Relaxed structures from a DFT study of the aqueous cleavage of the Si-Si bond of SiF3-SiH3 (a cluster model of silicon) by water (helped by NH3); 3 further explicit waters

They can include metastable forms and fragments. Learned potentials proposed many of the starting structures.

The reactants' complex (3 F, 14 H, 1 N, 4 O and 2 Si atoms, singlet), relaxed in B3LYP-D4 in a continuum of water:
24
pbc="F F F"
F -2.244 0.483 1.623
Si -1.152 -0.682 1.351
F -1.425 -1.633 2.626
F 0.239 0.056 1.663
Si -1.518 -1.699 -0.699
O 2.74 -1.702 -0.506
N -0.76 3.429 0.706
O -0.642 1.227 -0.872
O 0.745 -2.622 1.108
O 1.961 0.74 -1.419
H -1.883 -3.117 -0.452
H -2.662 -1.031 -1.369
H -0.315 -1.627 -1.551
H 3.553 -1.545 -0.004
H 2.467 -0.809 -0.842
H -1.718 3.642 0.998
H -0.228 3.255 1.563
H 1.484 -2.333 0.515
H -0.704 2.069 -0.309
H -1.202 1.393 -1.645
H -0.382 4.286 0.295
H 0.56 -3.539 0.858
H 0.996 0.924 -1.264
H 2.088 0.837 -2.374

The products' complex (3 F, 14 H, 1 N, 4 O and 2 Si atoms, singlet), relaxed in B3LYP-D4 in a continuum of water:
24
pbc="F F F"
F 1.66 -0.844 1.196
Si 1.861 0.831 1.064
F 3.083 0.776 2.158
F 2.062 2.527 0.941
Si -1.749 1.716 -1.118
O 0.299 1.026 1.638
N -1.311 -1.249 1.651
O 2.244 0.633 -0.554
O -1.102 -2.233 -0.956
O 1.29 -1.466 -2.02
H -2.67 2.141 -2.202
H -2.502 0.901 -0.135
H -1.197 2.92 -0.45
H -0.752 -0.366 1.7
H 0 1.942 1.726
H -2.293 -1.054 1.869
H -0.945 -1.921 2.333
H -1.235 -1.654 0.684
H 2.415 1.457 -1.033
H 1.644 -0.695 -1.512
H -1.106 -3.201 -0.999
H -0.236 -1.96 -1.356
H -0.647 0.914 -1.696
H 1.186 -1.142 -2.928

An intermediate (3 F, 14 H, 1 N, 4 O and 2 Si atoms, singlet), relaxed in B3LYP-D4 in a continuum of water:
24
pbc="F F F"
F 0.867 -1.348 0.286
Si 0.231 -0.419 1.669
F 1.364 0.734 1.312
F -0.298 0.51 3.002
Si 0.791 -2.277 2.99
O -1.8 2.386 0.129
N 1.699 0.336 -1.753
O -1.23 -0.195 0.898
O -0.756 1.608 -2.253
O -1.684 -0.951 -1.707
H 2.263 -2.509 2.957
H 0.398 -2.158 4.422
H 0.15 -3.512 2.457
H -1.258 3.004 0.643
H -1.628 1.499 0.528
H 2.425 0.961 -1.387
H 1.458 -0.372 -1.03
H 2.05 -0.128 -2.597
H 0.841 0.889 -1.986
H -1.385 -0.085 -2.068
H -0.971 2.194 -2.994
H -1.134 2.029 -1.437
H -1.325 -0.591 -0.003
H -1.07 -1.603 -2.078

An intermediate (3 F, 14 H, 1 N, 4 O and 2 Si atoms, singlet), relaxed in B3LYP-D4 in a continuum of water:
24
pbc="F F F"
F 1.529 -0.164 -3.042
Si 1.849 -0.9 -1.67
F 3.035 -1.916 -1.974
F 2.475 0.206 -0.71
Si -0.663 2.444 -1.56
O 0.555 -1.683 1.808
N 0.393 1.149 1.525
O 0.623 -1.674 -1.038
O -1.658 -0.687 -0.793
O -2.157 -1.149 1.864
H 0.714 3.057 -1.786
H -1.055 2.285 -3.024
H -1.42 3.737 -1.282
H 0.716 -1.952 0.882
H 1.201 -2.161 2.35
H -0.036 1.347 0.583
H 0.516 0.121 1.662
H 1.303 1.618 1.583
H -0.223 1.521 2.256
H -0.354 -1.274 -0.95
H -1.924 -0.822 0.153
H -1.443 0.287 -0.876
H -2.734 -1.911 2.023
H -1.243 -1.478 2.017
